Simulation summary

Cd2OSe(1 0 0) surface (Pnma, No. 62), 9.0 Å film
functional: PBEsol+D3
ionization potential: 4.91 eV

potassium sodium thorium oxide (K2Na2ThO4) (C2/m, No. 12), (0 0 1)-oriented surface, 21.3 Å film
functional: PBEsol
ionization potential: 2.70 eV

zinc arsenide (ZnAs2) (P4_32_12, No. 96), (0 0 1)-oriented surface, 4.8 Å film
functional: HSE06
ionization potential: 5.23 eV

SbS2 (C2/m, No. 12), freestanding sheet, 4 layers
functional: rVV10
ionization potential: 4.94 eV

AcCN2F(0 1 0) surface (P2_1/m, No. 11), 8.2 Å film
functional: HISS
ionization potential: 5.76 eV

calcium niobium oxide (Ca2Nb2O7) (C2/m, No. 12), (1 1 0)-oriented surface, 16.4 Å film
functional: rev-vdW-DF2
ionization potential: 6.77 eV

SnHgS2 (R-3m), (11-20) surface, 7.3 Å film
functional: rMS-RPBEl
ionization potential: 5.49 eV

Sr2NiO3Cl(1 0 0) surface (P4/nmm, No. 129), 7.6 Å film
functional: HSE06
ionization potential: 5.81 eV